Simulation summary

r²SCAN+rVV10 predicts that orthorhombic Br5Nd3S2 (space group #62) has a ΔE_f of -2.27 eV per atom.